Computed values

crystal  space group  theory  result
W2GeSi3  Aem2, no. 39  MACE-MPA-0 (machine-learned potential)  Voigt–Reuss–Hill shear modulus 178.8 GPa; Hill Young's modulus E_H 439.7 GPa; polycrystalline Poisson's ratio ν (Hill average) 0.230
NaLiSeS  P3m1, no. 156  PBE+D3(BJ)  hole effective mass m_h* harmonically averaged over directions 1.339 m_e